Nb3Si2 (space group P4/mbm), relaxed using the r2SCAN functional by GGA-PBEsol → resistivity–mean free path product for transport along a, constant-λ approximation 10.6 ×10⁻¹⁶ Ω m², ρ₀λ product along c (constant mean free path approximation) 18.7 ×10⁻¹⁶ Ω m², ρλ product (constant mean free path, from the direction-averaged conductivity) 12.3 ×10⁻¹⁶ Ω m²
CuPtAsS2 (space group Cmc21), r²SCAN meta-GGA geometry, axes labelled b, c, a from longest to shortest by GGA-PBEsol (remark: its Fermi surface is small, so slight doping could change this greatly; it has a gap, or nearly one, in some functional, so may be no metal) → resistivity–mean free path product for transport along a, constant-λ approximation 149 ×10⁻¹⁶ Ω m², (ρ₀λ)_b, constant mean free path 247 ×10⁻¹⁶ Ω m², ρ₀λ product along c (constant mean free path approximation) 193 ×10⁻¹⁶ Ω m², ρλ product (constant mean free path, from the direction-averaged conductivity) 188 ×10⁻¹⁶ Ω m²